First-principles data

1. amorphous SiO2 with 4.1 OH/nm², reaction [CH3O3S]* + MoCl5 → Cl* + [CH3O3S]MoCl4 at a full inhibitor layer of methanesulfonic acid (bound by MeSO3H + OH* → CH3SO3* + H2O; 3.4 per nm²), less one molecule per cell,, supercell area 1.45 nm², p_gas = 10 Pa: transition-state theory on HSE06-D3(BJ)//r2SCAN+rVV10 (remark: not checked against measurements; a higher saddle may lie on the way; from a constrained structure, not a true saddle; one patch of a glass that a learned potential made; the slab has a lower form; with estimated vibrations) log10 of the net rate per site in s⁻¹ at 250 °C, ignoring competing reactions -6.0, log10 of the net rate per site in s⁻¹ at 400 °C, ignoring competing reactions -4.9, log10 of the net rate per site in s⁻¹ at 550 °C, ignoring competing reactions -4.2